Relaxed structures from a DFT study of interstitial Na at the perfect screw dislocation in CdTe (F-43m)

They can include metastable forms and reference structures, such as a clean host or a free molecule. Learned potentials proposed many of the starting structures, and made any amorphous part.

The defect in the dipole's cell (Cd288NaTe288), relaxed in r2SCAN:
577
Lattice="24.4714 -22.6404 2.3182 23.7863 22.6404 -2.3204 0 0 18.5481" pbc="T T T"
Cd 16.964 11.693 -0.866
Cd 33.034 11.86 -0.883
Cd 30.349 8.075 -0.771
Te 16.975 14.52 -0.846
Cd 22.308 7.978 -0.655
Te 22.315 10.813 -0.659
Te 30.357 10.909 -0.708
Te 27.68 7.109 -0.649
Cd 24.983 11.786 -0.617
Te 24.973 14.619 -0.464
Cd 19.62 15.523 -0.532
Cd 27.639 15.59 -0.511
Te 19.514 18.334 -0.166
Te 27.582 18.419 -0.223
Cd 22.171 19.308 -0.13
Te 2.273 -0.476 0.254
Cd 4.93 0.5 0.294
Cd 45.135 0.405 0.363
Te 36.1 -4.138 0.47
Cd 14.458 -3.304 0.484
Te 42.472 -0.573 0.511
Te 10.306 -0.437 0.513
Te 4.899 3.329 0.556
Cd 7.565 4.277 0.75
Cd 39.767 4.184 0.818
Te 7.569 7.117 0.801
Cd 36.079 -6.968 0.861
Cd 37.126 0.402 0.953
Te 39.735 7.026 0.997
Te 37.082 3.24 1.063
Cd 10.259 8 1.062
Cd 12.953 11.777 1.101
Te 12.952 3.248 1.285
Te 15.617 7.022 1.327
Cd 34.385 8.044 1.263
Cd 11.921 -6.957 1.416
Cd 12.927 0.41 1.403
Te 34.372 10.882 1.406
Cd 15.636 4.181 1.522
Te 31.7 7.133 1.533
Cd 18.296 7.957 1.54
Te 18.295 10.792 1.483
Te 9.25 -7.943 1.623
Cd 31.703 4.303 1.59
Cd 29.002 11.833 1.623
Te 11.939 -4.122 1.732
Te 20.997 3.251 1.725
Te 23.66 7.058 1.672
Cd 26.327 8.031 1.672
Te 26.332 10.865 1.698
Cd 20.968 11.748 1.655
Cd 38.646 -3.362 1.837
Te 18.358 -0.564 1.849
Te 34.42 -0.347 1.781
Te 29.033 3.353 1.775
Cd 23.661 4.226 1.797
Te 20.954 14.578 1.788
Te 28.997 14.667 1.791
Cd 23.618 15.55 1.864
Cd 6.456 -3.238 1.986
Cd 21.014 0.42 1.975
Cd 29.038 0.537 2.027
Te 26.4 -0.466 2.073
Cd 26.215 19.353 2.117
Te 23.556 18.376 2.155
Cd 34.401 -3.099 2.38
Te 23.871 -4.272 2.48
Cd 18.525 -3.348 2.518
Cd 26.509 -3.267 2.507
Te 31.791 -4.264 2.576
Te 6.286 -0.446 2.593
Cd 0.9 0.45 2.591
Te 46.495 -0.522 2.659
Cd 23.993 -18.438 2.847
Te 29.243 -8.034 2.838
Cd 31.909 -7.223 2.837
Cd 23.937 -7.099 2.772
Te 15.875 -4.297 2.809
Cd 8.932 0.53 2.834
Te 21.325 -19.399 2.925
Te 26.641 -11.808 2.944
Te 21.28 -8.067 2.855
Cd 41.07 0.338 2.892
Cd 43.752 4.161 2.945
Te 23.983 -15.6 2.973
Cd 26.652 -14.65 2.972
Cd 21.291 -10.903 2.985
Cd 29.31 -10.883 2.996
Cd 18.627 -14.687 3.106
Cd 15.922 -7.117 3.112
Te 41.082 3.195 3.111
Te 8.926 3.357 3.079
Te 18.622 -11.848 3.158
Te 34.731 -11.784 3.211
Te 37.427 -8.03 3.184
Te 38.424 -0.702 3.179
Cd 38.402 8.008 3.338
Cd 35.745 4.23 3.412
Te 11.601 7.061 3.411
Cd 13.259 -10.809 3.519
Te 14.28 10.835 3.456
Cd 11.601 4.213 3.568
Te 35.724 7.069 3.554
Cd 14.283 7.991 3.623
Te 13.256 -7.969 3.69
Cd 33.036 11.853 3.745
Cd 40.137 -7.166 3.772
Te 14.313 -0.654 3.844
Cd 16.965 11.752 3.794
Te 16.966 3.208 3.868
Te 33.062 3.364 3.898
Te 19.639 7.012 3.871
Cd 30.353 8.071 3.862
Te 30.358 10.905 3.926
Te 16.941 14.578 3.853
Cd 7.885 -7.02 3.967
Cd 19.635 4.175 4.025
Te 27.682 7.109 3.989
Cd 22.307 7.983 3.984
Te 22.312 10.818 3.978
Cd 24.98 11.791 4.021
Te 39.919 -4.417 4.124
Cd 16.957 0.361 4.121
Cd 33.092 0.549 4.148
Te 25.02 3.301 4.128
Cd 27.681 4.28 4.094
Cd 19.609 15.531 4.108
Cd 27.637 15.594 4.126
Cd 10.467 -3.176 4.176
Te 24.97 14.623 4.172
Te 7.822 -4.182 4.268
Te 22.389 -0.513 4.323
Te 30.424 -0.403 4.358
Cd 25.039 0.478 4.375
Te 19.531 18.348 4.428
Te 27.58 18.423 4.41
Cd 42.529 -3.395 4.474
Cd 22.188 19.316 4.484
Te 27.862 -4.245 4.849
Cd 22.525 -3.32 4.785
Cd 33.257 -5.143 4.94
Te 19.876 -4.302 4.853
Te 35.88 -4.226 4.949
Cd 30.445 -3.159 4.908
Te 2.279 -0.474 4.881
Cd 4.935 0.503 4.928
Cd 45.091 0.386 5.006
Te 25.283 -8.037 5.106
Cd 14.458 -3.306 5.121
Te 10.305 -0.436 5.148
Te 25.348 -19.357 5.156
Cd 28.013 -18.397 5.196
Cd 19.935 -7.125 5.171
Cd 27.937 -7.074 5.163
Te 42.429 -0.593 5.18
Te 4.904 3.333 5.192
Te 28.007 -15.556 5.297
Cd 22.634 -14.677 5.299
Te 22.637 -11.835 5.303
Cd 25.301 -10.877 5.262
Te 33.357 -8.032 5.308
Te 19.965 -15.635 5.411
Cd 30.677 -14.622 5.426
Te 30.655 -11.768 5.355
Te 17.272 -8.066 5.422
Cd 7.569 4.284 5.386
Te 7.577 7.125 5.437
Cd 33.365 -11.045 5.539
Cd 17.277 -10.9 5.486
Cd 36.175 -7.096 5.494
Cd 39.772 4.197 5.459
Te 39.737 7.04 5.634
Cd 37.146 0.441 5.678
Te 37.083 3.274 5.704
Cd 10.268 8.013 5.712
Cd 12.969 11.838 5.743
Te 14.596 -11.792 5.808
Te 12.952 3.25 5.92
Cd 34.385 8.046 5.894
Cd 12.926 0.412 6.038
Te 15.617 7.026 5.965
Te 34.373 10.885 6.039
Cd 11.92 -6.959 6.05
Te 18.301 10.793 6.118
Cd 15.634 4.184 6.159
Cd 31.709 4.302 6.228
Te 31.702 7.13 6.167
Cd 18.298 7.958 6.175
Te 9.25 -7.948 6.256
Te 23.661 7.06 6.308
Cd 26.328 8.034 6.308
Te 26.333 10.868 6.333
Cd 20.97 11.756 6.294
Cd 29.004 11.833 6.257
Te 11.938 -4.124 6.367
Te 34.47 -0.454 6.447
Te 20.997 3.252 6.362
Te 29.041 3.341 6.411
Cd 23.66 4.228 6.435
Te 20.958 14.587 6.423
Te 28.997 14.668 6.426
Na 38.492 -3.169 6.506
Te 18.358 -0.563 6.486
Cd 23.621 15.559 6.501
Cd 6.455 -3.235 6.623
Cd 21.014 0.422 6.613
Te 26.409 -0.466 6.713
Cd 29.055 0.523 6.676
Te 23.558 18.385 6.785
Cd 26.218 19.359 6.752
Te 23.881 -4.269 7.121
Cd 18.525 -3.346 7.157
Cd 26.522 -3.268 7.153
Te 6.287 -0.444 7.228
Cd 0.916 0.461 7.218
Te 31.943 -4.159 7.307
Te 46.515 -0.514 7.278
Cd 23.94 -7.095 7.419
Te 15.875 -4.296 7.447
Cd 34.738 -3.139 7.419
Cd 23.988 -18.439 7.485
Te 21.283 -8.062 7.493
Te 29.318 -7.996 7.482
Cd 8.933 0.532 7.47
Te 21.323 -19.409 7.562
Te 23.991 -15.597 7.61
Cd 26.658 -14.636 7.615
Te 26.661 -11.791 7.585
Cd 21.294 -10.897 7.623
Cd 41.069 0.406 7.572
Cd 18.629 -14.677 7.742
Cd 29.327 -10.842 7.682
Cd 15.922 -7.116 7.748
Cd 31.979 -7.085 7.682
Te 8.928 3.359 7.715
Te 18.624 -11.839 7.795
Te 41.11 3.258 7.757
Te 34.75 -11.769 7.894
Te 37.445 -7.956 7.893
Te 38.422 -0.498 7.973
Cd 38.402 8.017 7.976
Cd 35.743 4.246 8.056
Te 11.606 7.059 8.052
Te 14.275 10.847 8.095
Cd 13.26 -10.807 8.154
Cd 11.604 4.213 8.206
Te 35.722 7.087 8.191
Te 13.256 -7.967 8.325
Cd 14.283 8.003 8.258
Cd 16.964 11.74 8.426
Cd 33.037 11.854 8.38
Cd 40.133 -7.008 8.491
Te 14.312 -0.654 8.479
Te 16.966 3.21 8.504
Te 33.069 3.346 8.524
Te 19.64 7.014 8.506
Cd 30.355 8.072 8.495
Te 16.963 14.568 8.485
Cd 7.886 -7.021 8.6
Te 27.684 7.107 8.621
Cd 22.307 7.984 8.619
Te 22.316 10.819 8.613
Te 30.359 10.906 8.56
Cd 19.634 4.176 8.66
Cd 27.682 4.277 8.724
Cd 24.982 11.794 8.657
Te 40.112 -4.227 8.834
Cd 10.466 -3.177 8.811
Cd 16.955 0.362 8.756
Cd 33.122 0.524 8.773
Te 25.021 3.299 8.762
Te 24.973 14.627 8.808
Cd 19.625 15.518 8.755
Cd 27.64 15.597 8.762
Te 7.821 -4.183 8.903
Te 22.392 -0.512 8.958
Te 30.451 -0.444 8.989
Cd 25.045 0.474 9.015
Te 27.58 18.426 9.047
Te 19.612 18.335 9.125
Cd 22.254 19.33 9.145
Cd 42.738 -3.363 9.154
Cd 22.531 -3.318 9.422
Te 19.88 -4.298 9.489
Te 27.909 -4.239 9.475
Te 2.283 -0.468 9.515
Cd 45.17 0.433 9.635
Cd 4.938 0.507 9.563
Te 25.305 -8.024 9.742
Cd 30.504 -3.174 9.725
Te 25.359 -19.346 9.79
Cd 28.023 -18.381 9.831
Cd 19.936 -7.122 9.808
Cd 27.968 -7.072 9.8
Te 36.136 -4.1 9.786
Cd 14.454 -3.305 9.756
Te 42.525 -0.557 9.79
Te 10.305 -0.437 9.784
Te 4.906 3.337 9.827
Cd 19.994 -18.444 9.898
Te 28.024 -15.541 9.933
Cd 22.651 -14.658 9.934
Te 22.649 -11.819 9.939
Cd 25.314 -10.862 9.9
Te 19.982 -15.605 10.047
Te 30.705 -11.749 9.995
Te 33.41 -7.96 9.967
Cd 7.571 4.286 10.023
Cd 30.695 -14.596 10.063
Cd 17.279 -10.895 10.124
Te 17.274 -8.061 10.059
Cd 36.079 -6.93 10.143
Cd 39.782 4.232 10.099
Te 7.578 7.125 10.073
Cd 33.38 -10.812 10.179
Cd 37.112 0.575 10.283
Te 39.747 7.07 10.277
Cd 10.262 8.026 10.343
Te 14.598 -11.783 10.446
Te 37.074 3.383 10.389
Cd 12.937 11.842 10.378
Cd 34.383 8.051 10.534
Te 12.954 3.248 10.557
Te 15.618 7.027 10.599
Cd 11.92 -6.958 10.686
Cd 12.926 0.41 10.675
Te 34.372 10.89 10.677
Cd 15.635 4.185 10.795
Cd 31.712 4.297 10.845
Te 31.703 7.129 10.798
Cd 18.298 7.955 10.812
Te 18.303 10.789 10.752
Te 9.25 -7.947 10.892
Te 23.663 7.059 10.942
Cd 26.329 8.035 10.939
Cd 20.974 11.743 10.934
Cd 29.006 11.835 10.891
Te 11.935 -4.123 11.003
Te 20.998 3.25 10.995
Te 29.043 3.337 11.037
Te 26.336 10.868 10.968
Cd 38.749 -3.237 11.096
Te 18.356 -0.563 11.12
Te 34.479 -0.38 11.113
Cd 23.66 4.227 11.067
Te 20.968 14.574 11.069
Te 28.999 14.67 11.062
Cd 23.628 15.553 11.142
Cd 21.013 0.42 11.245
Cd 6.456 -3.235 11.259
Te 26.42 -0.475 11.341
Cd 29.072 0.517 11.29
Cd 26.237 19.358 11.4
Te 23.581 18.377 11.45
Te 23.895 -4.264 11.752
Cd 18.52 -3.346 11.789
Cd 26.548 -3.284 11.779
Te 32.012 -4.189 11.915
Te 46.542 -0.503 11.922
Te 6.287 -0.444 11.865
Cd 0.941 0.471 11.861
Cd 34.665 -3.122 11.977
Cd 24.016 -18.414 12.122
Te 21.29 -8.054 12.128
Te 29.349 -7.982 12.119
Cd 23.95 -7.09 12.05
Te 15.871 -4.295 12.081
Cd 41.114 0.37 12.136
Cd 8.934 0.531 12.107
Te 21.351 -19.373 12.198
Te 24.006 -15.576 12.246
Te 26.677 -11.778 12.22
Cd 26.674 -14.619 12.25
Cd 21.302 -10.889 12.26
Cd 29.346 -10.825 12.301
Cd 32.021 -7.037 12.252
Cd 18.642 -14.661 12.38
Te 18.632 -11.825 12.433
Cd 15.921 -7.115 12.385
Te 38.458 -0.632 12.436
Te 41.101 3.221 12.381
Te 8.928 3.357 12.351
Te 34.735 -11.767 12.504
Te 37.407 -7.956 12.5
Cd 38.405 8.026 12.619
Cd 35.713 4.294 12.735
Te 11.605 7.057 12.681
Te 14.27 10.845 12.721
Cd 13.259 -10.804 12.792
Cd 11.603 4.212 12.841
Te 35.716 7.123 12.849
Cd 14.281 8.002 12.891
Te 13.255 -7.965 12.963
Cd 33.038 11.855 13.02
Cd 40.088 -7.101 13.096
Te 14.311 -0.655 13.117
Te 16.967 3.206 13.139
Te 19.644 7.005 13.139
Cd 30.354 8.074 13.125
Cd 16.956 11.736 13.054
Te 16.952 14.567 13.104
Cd 7.888 -7.021 13.237
Te 33.046 3.381 13.171
Te 30.359 10.908 13.196
Cd 19.637 4.168 13.297
Cd 27.68 4.28 13.344
Te 27.683 7.11 13.254
Cd 22.311 7.977 13.257
Te 22.32 10.812 13.253
Cd 24.987 11.787 13.295
Te 40.046 -4.288 13.45
Cd 10.464 -3.177 13.45
Cd 16.956 0.359 13.393
Cd 33.059 0.56 13.396
Te 25.02 3.298 13.393
Te 24.979 14.62 13.448
Cd 19.618 15.517 13.385
Cd 27.644 15.593 13.401
Te 7.82 -4.183 13.542
Te 22.389 -0.509 13.591
Te 30.418 -0.444 13.626
Cd 25.046 0.471 13.632
Te 19.561 18.336 13.736
Te 27.584 18.421 13.698
Cd 42.698 -3.343 13.751
Cd 22.215 19.318 13.78
Cd 22.522 -3.317 14.041
Te 19.873 -4.298 14.121
Te 27.933 -4.221 14.112
Cd 30.598 -3.238 14.176
Te 2.288 -0.47 14.161
Cd 4.943 0.505 14.204
Cd 45.165 0.42 14.268
Te 25.369 -19.338 14.43
Te 25.308 -8.024 14.375
Cd 19.935 -7.121 14.441
Cd 27.966 -7.05 14.407
Te 36.092 -4.114 14.417
Cd 14.457 -3.306 14.395
Te 42.504 -0.558 14.412
Te 10.303 -0.438 14.423
Cd 19.985 -18.459 14.533
Cd 28.032 -18.375 14.469
Cd 25.316 -10.862 14.53
Te 4.907 3.334 14.467
Te 28.028 -15.537 14.57
Cd 22.648 -14.662 14.57
Te 22.65 -11.822 14.575
Te 30.712 -11.745 14.624
Te 33.4 -7.957 14.584
Te 19.979 -15.617 14.683
Cd 30.699 -14.588 14.697
Te 17.272 -8.059 14.696
Cd 39.771 4.196 14.723
Cd 7.572 4.281 14.659
Te 7.576 7.119 14.708
Cd 17.28 -10.892 14.762
Cd 33.391 -10.805 14.795
Cd 36.074 -6.948 14.774
Cd 37.084 0.437 14.856
Te 39.737 7.036 14.909
Te 37.082 3.269 14.979
Cd 10.262 8.011 14.974
Cd 12.937 11.819 15.012
Te 14.598 -11.776 15.086
Te 12.951 3.246 15.193
Te 15.618 7.018 15.229
Cd 34.377 8.067 15.194
Cd 11.921 -6.958 15.325
Cd 12.924 0.408 15.312
Te 34.371 10.902 15.324
Cd 15.634 4.177 15.43
Te 31.694 7.153 15.442
Cd 18.3 7.942 15.442
Te 18.307 10.775 15.372
Te 9.251 -7.946 15.53
Cd 31.688 4.326 15.487
Cd 29.007 11.83 15.531
Te 11.937 -4.123 15.64
Te 20.999 3.251 15.636
Te 23.664 7.055 15.582
Cd 26.332 8.028 15.578
Te 26.337 10.862 15.608
Cd 20.972 11.745 15.568
Cd 38.611 -3.29 15.732
Te 34.441 -0.423 15.708
Te 29.026 3.359 15.673
Cd 23.664 4.222 15.703
Te 20.965 14.576 15.697
Te 29 14.665 15.702
Te 18.358 -0.563 15.759
Cd 23.627 15.552 15.775
Cd 6.458 -3.238 15.901
Cd 21.015 0.42 15.882
Cd 29.042 0.541 15.899
Te 26.401 -0.469 15.976
Cd 26.211 19.353 16.038
Te 23.55 18.375 16.086
Te 23.866 -4.272 16.378
Cd 18.525 -3.346 16.428
Cd 26.508 -3.282 16.37
Te 31.978 -4.207 16.532
Te 6.285 -0.447 16.508
Cd 0.924 0.459 16.5
Cd 34.629 -3.163 16.602
Te 46.521 -0.514 16.564
Te 29.333 -7.993 16.739
Cd 23.936 -7.099 16.673
Te 15.875 -4.294 16.72
Cd 8.931 0.528 16.747
Te 21.341 -19.385 16.834
Cd 24.008 -18.423 16.758
Te 21.279 -8.064 16.763
Cd 41.105 0.36 16.774
Te 23.999 -15.584 16.883
Cd 26.667 -14.628 16.884
Te 26.669 -11.786 16.855
Cd 21.293 -10.9 16.893
Cd 29.337 -10.837 16.919
Cd 32.001 -7.051 16.856
Cd 18.63 -14.679 17.014
Cd 15.923 -7.114 17.024
Te 38.449 -0.657 17.049
Te 41.09 3.209 17.016
Te 8.924 3.354 16.991
Te 18.624 -11.841 17.068
Te 34.734 -11.783 17.128
Te 37.4 -7.979 17.134
Cd 35.743 4.234 17.331
Te 11.601 7.049 17.317
Cd 38.403 8.009 17.252
Cd 13.261 -10.801 17.434
Te 14.272 10.816 17.351
Cd 11.601 4.204 17.48
Te 35.725 7.074 17.472
Cd 14.283 7.976 17.526
Te 13.257 -7.962 17.602
Cd 40.078 -7.124 17.728
Te 14.312 -0.653 17.755
Te 16.967 3.208 17.778
Te 33.05 3.398 17.794
Te 19.638 7.012 17.783
Cd 7.888 -7.023 17.876
Cd 19.636 4.175 17.936
Te 40.015 -4.309 18.029
Cd 16.957 0.361 18.031
Cd 33.075 0.586 17.985
Te 25.018 3.298 18.037
Cd 27.678 4.279 17.996
Cd 10.469 -3.177 18.087
Te 7.825 -4.185 18.181
Te 22.387 -0.514 18.232
Te 30.404 -0.364 18.253
Cd 25.04 0.473 18.273
Cd 42.669 -3.357 18.384
Cd 30.381 -3.15 18.557
Te 27.827 -4.251 18.743
Cd 22.526 -3.321 18.685
Te 19.876 -4.302 18.761
Te 25.279 -8.038 19.008
Cd 27.939 -7.088 19.013
Te 25.357 -19.349 19.067
Cd 28.022 -18.387 19.105
Cd 19.935 -7.126 19.08
Cd 19.976 -18.471 19.17
Te 28.019 -15.548 19.206
Cd 22.637 -14.674 19.206
Te 22.635 -11.834 19.211
Cd 25.3 -10.877 19.162
Te 33.409 -7.991 19.181
Te 19.968 -15.629 19.319
Cd 30.692 -14.607 19.332
Te 30.697 -11.76 19.253
Te 17.272 -8.067 19.333
Cd 17.278 -10.901 19.398
Cd 33.379 -10.845 19.411
Te 14.598 -11.791 19.721
